Calculated properties

When adsorbed MoH on Si-terminated Mo5Si3(110) is calculated with rev-vdW-DF2, the adsorbate net charge from Bader charge analysis is -0.20 e, the work function shift on adsorption at 1 adsorbate per 1.01 nm² is -0.37 eV and the highest unscaled harmonic adsorbate frequency ω_max is 1363 cm^-1. When CHCHC on Al/Sc-terminated Al3Sc(111) is calculated with optB88-vdW//rev-vdW-DF2 (remark: the same calculation in rev-vdW-DF2 missed its lab check), the formation energy referenced to gas-phase CH4 and H2 is 3.47 eV. When the reaction 2 MoOF4(g) + 6 HI(g) → Mo(s) + MoO2F2(g) + 3 I2(g) + 6 HF(g) is calculated with ωB97M-V with measured sublimation enthalpies (remark: this method missed its lab check), the 298 K reaction enthalpy is 0.86 eV. We ran PBEsol on r2SCAN geometries on a substitutional Ge impurity at the Ti site in Al3Ti (I4/mmm, No. 139) (remark: not checked against measurements) and found that its defect formation energy of dissolved Ge, chemical potentials fixed by bulk Ge and bulk Ti is 2.57 eV. We ran r2SCAN ΔSCF on r2SCAN+rVV10 geometries on a surface Ru atom (bonded to H, 6 Al and 4 Ru; level with the adsorbate-free surface's top heavy atom; one of 2 alike) beside reacted SiH3(NMe2) (split into C2H7NSi (on Al and Ru) and 2 × H (on Ru)) on bare RuAl(110) (coverage 1.00 per nm²) (remark: its lab check passed, but had no case like this; its calibration, in a metal, may not carry over; other products may be lower) and found that its Ru 3d5/2 core-level binding energy (CLBE, Fermi-level reference, aligned to one measured peak) is 278.65 eV. When wurtzite GaN doped with 16.7% Y on the cation sites ((0001) film at +3% biaxial strain, one quasi-random Ga40Y8N48 cell, uniform polarization reversal through the layered hexagonal structure) is calculated with DFT-r2SCAN, the switched charge density along c divided by two (Ps) is 107.2 μC/cm2. We ran a collision-limit estimate on PBE0-D3(BJ) with Lindemann falloff on the gas-phase reaction CH3CHCH2 → CH2CHCH2 + H (remark: not checked against measurements) and found that its common logarithm of an upper bound to k in s⁻¹ at 300 °C, N2 bath gas at 100 Pa is -15.4. We ran DFT-r2SCAN on an O atom (neighbours Ga at 1.82 Å (which has 4 O), Ga at 1.84 Å (4 O), Ga at 2.04 Å (4 O); 2.53 Å from the defect) at an O vacancy holding two H (charge 0; as two H on metals; the missing O was bonded to 3 Ga; nearest metals Ga at 1.8 Å, Ga at 1.8 Å, Ga at 2.5 Å, Ga at 3.1 Å and Ga at 3.5 Å) in amorphous Ga2O3 (remark: such values missed their lab check; a learned potential made the glass) and found that its ¹⁷O quadrupole coupling C_Q (eQV_zz/h) is 5.49 MHz and its quadrupolar asymmetry is 0.75. We ran r2SCAN+rVV10 on AlMe3 adsorbed on amorphous SiO2 with 2.1 OSiMe3 and 2.1 OH per nm² (coverage 0.69 per nm², intact) (remark: not checked against measurements; distant slab atoms move, so it may depend on the cell's size; one small patch, and a learned potential made the glass; the surface is metastable, as it has a lower form) and found that its ΔE_ads relative to ½ Al2(CH3)6(g) is -0.57 eV. We ran a collision-limit estimate on CCSD(T)//PBE0-D3(BJ) on the gas-phase reaction Rh(Me-amd)(C2H4)2 → Rh(Me-amd)(C2H4) + C2H4 (Me-amd: N,N'-dimethylacetamidinato) (remark: not checked against measurements) and found that its upper-bound log10 k(p→∞) at 200 °C, with k in s⁻¹ is 0.1, its upper-bound log10 k(p→∞) at 300 °C, with k in s⁻¹ is 3.3 and its upper-bound log10 k(p→∞) at 400 °C, with k in s⁻¹ is 5.5. We ran DFT-r2SCAN on an In atom (bonded to 5 O and 1 H; to 6 O without the defect; 2.18 Å from the defect) at an O vacancy holding one H (charge +1; as H on metal; the missing O was bonded to 3 In; nearest metals In at 2.0 Å, In at 2.2 Å, In at 2.5 Å, In at 3.2 Å and In at 3.7 Å) in non-crystalline In2O3 (remark: not checked against measurements; a learned potential made the glass; without the cell's charged background, about 0.2 eV higher per unit of positive charge; with the core hole its sign may differ) and found that its initial-state ΔBE(In 1s) vs. the In mean in the defect-free film is -0.04 eV and its In 1s binding energy shift in the initial-state approximation, relative to the same atom without the defect is 0.31 eV. We ran DD-r2SCAN on a substitutional As impurity at the Si site in β-Si3N4 (P63/m, No. 176) (net spin 1 μB at charge 0 and 0 μB at charge -1, in a metastable form at charge 0) (remark: it has rearranged away from the named sites; one charge is never the lowest (negative U); such values missed their lab check) and found that its vertical photoluminescence energy for electron capture at charge 0 is 3.58 eV, its optical ionization energy (vertical) for electron detrapping from charge -1 is 5.55 eV, its vertical transition energy for radiative hole capture, initial charge state -1 is 1.40 eV and its vertical photoionisation energy for hole release from charge state 0 is 3.37 eV. We ran DFT-PBEsol on the band of the O-H stretch of OH bonded to Hf and Zn (one mode per cell) at the reacting site after the step O-H* + ZnEt2 → O-ZnEt* + C2H6 on hydroxyl-terminated monoclinic HfO2(-111) with 2.3 terminal and 2.3 bridged OH per nm² (1.3 nm² cell) (remark: the product may have lower forms) and found that its d_avg of the bonds involved in the stretching mode is 0.976 Å. When the interstitial O-O pair in Cu (Fm-3m, No. 225) (108-site supercell, 2.54 Å apart, sharing 2 host neighbours, each O beside 6 Cu) is calculated with DFT-r2SCAN (remark: not checked against measurements), the binding energy Eb (positive values indicate an attractive interaction) is 0.344 eV. When the Σ3 (44-5)/(-2-27)[1-10] asymmetric tilt grain boundary in fcc Rh is calculated with DFT-r2SCAN (remark: this method missed its lab check), the excess energy of the grain boundary per unit area is 1.262 J m⁻² and the excess volume per area, ΔV/A is 0.32 Å. When an O atom (bonded to 2 In and 2 Ga at 1.88 to 2.31 Å) in amorphous In-Ga oxide (In:Ga = 1:1) (defect-free, quenched sample 2) is calculated with HSE06 on r2SCAN geometries (remark: such values missed their lab check; a learned potential made the glass), the ¹⁷O quadrupole coupling C_Q (eQV_zz/h) is -2.91 MHz. When a freestanding 1.72-nm-diameter nanowire oriented along the [001] direction of Al2Cu (I4/mcm, No. 140) (78 atoms per repeat, as Al52Cu26) is calculated with DFT-r2SCAN, the mean bond-length relaxation (d_relaxed − d_ideal)/d_ideal from the ideal cut is -0.8 % and the maximum internuclear distance across the wire is 15.9 Å. When the etch step CH3Cl(g) → CH3 (on 1 Pt) + Cl (on 3 Pt) (CH3Cl breaking its C-Cl bond) on bare Pt(111) (1.07 nm² cell) is calculated with rev-vdW-DF2//r2SCAN+rVV10 (remark: not checked against measurements; its electronic state is in doubt), the activation energy from the adsorbed state is 1.24 eV, the saddle-point energy relative to the separated reactants is 0.76 eV, the reverse barrier is 1.92 eV and the overall barrier (largest rise from any state to a later one) is 1.24 eV. We ran PBEsol on rescaled r2SCAN geometries on a freestanding 0.95-nm-diameter nanowire oriented along the [001] direction of AlTi (P4/mmm, No. 123) (indices of the four-atom cell, 18 atoms per repeat, as Al9Ti9) (remark: not checked against measurements) and found that its per-atom excess energy E_exc vs. bulk (0 K) is 0.903 eV atom⁻¹ and its energy relative to bulk, normalised to the nominal surface area (T = 0 K) is 2.17 J m⁻². When H at an interstitial site in amorphous In-Ga-Zn oxide (In:Ga:Zn = 2:1:2 at. ratio) (charge -1, as a hydroxyl whose O is bonded to Zn at 2.02 Å, In at 2.33 Å, In at 2.33 Å, with the next O 1.71 Å from H) is calculated with DFT-r2SCAN (remark: a learned potential made the glass; this method's wavenumbers just missed their lab check), the calculated harmonic O-H stretch frequency is 3200 cm^-1, the r(O–H) is 0.991 Å and the net charge on H by Bader partitioning is 0.61 e. We ran r2SCAN+rVV10 on one HCl molecule in 7 at.% F-doped silica glass (SiOF) modeled as Si36F8O68 (at one cell's lowest site, centred 3.05 Å from the nearest atom of the undisturbed glass, closest contact H to O 2.02 Å, at rest) (remark: the glass is a bond-switching model) and found that its highest harmonic vibrational wavenumber of the guest in the rigid glass is 2800 cm^-1, its 2nd highest harmonic vibrational wavenumber of the guest in the rigid glass is 390 cm^-1, its harmonic vibrational frequency of the guest's 3rd highest mode with the glass atoms frozen is 300 cm^-1, its harmonic vibrational frequency of the guest's 4th highest mode with the glass atoms frozen is 110 cm^-1, its harmonic vibrational frequency of the guest's 5th highest mode with the glass atoms frozen is 80 cm^-1 and its harmonic vibrational frequency of the guest's 6th highest mode with the glass atoms frozen is 50 cm^-1. When adsorbed CHNH on Al-terminated Al3Ta(110) is calculated with rev-vdW-DF2, the adsorbate net charge from Bader charge analysis is -0.93 e, the work function shift on adsorption at 1 adsorbate per 1.4 nm² is -0.33 eV and the highest unscaled harmonic adsorbate frequency ω_max is 3310 cm^-1. When a surface Ru atom (bonded to 9 Ru, and to O of the adsorbate; 0.1 Å above the adsorbate-free surface's top heavy atom; one of 3 alike) beside the adsorbed product of the step RuO4 → RuO3* + O* on bare Ru(0001) (coverage 0.99 per nm²) is calculated with r2SCAN ΔSCF on r2SCAN+rVV10 geometries (remark: its lab check passed, but had no case like this; the product may have lower forms), the Ru 3d5/2 core-level binding energy (CLBE, Fermi-level reference, aligned to one measured peak) is 280.05 eV, the Ru 3d5/2 core-level shift with respect to the substrate line is 0.05 eV, the Ru 3d5/2 CLS in the initial-state approximation, relative to the substrate peak is 0.13 eV and the core-hole screening contribution to the Ru 3d5/2 BE shift relative to the substrate signal is -0.08 eV. We ran r2SCAN+rVV10 on the reaction MoO2Cl* + H2 → MoHOCl(OH)* on non-crystalline Ta2O5 with 4.7 OH nm⁻², on which O-H* + MoO2Cl2 → O-MoO2Cl* + HCl has taken place (1.27 nm² cell) (remark: one patch of a glass that a learned potential made; the precursor's own reaction is doubtful; the reference surface relaxed to a lower form; the slab has a lower form) and found that its Bader net atomic charge of the reacting Mo at the saddle point is 2.58 e and its Bader net atomic charge of the reacting O at the saddle point is -1.02 e.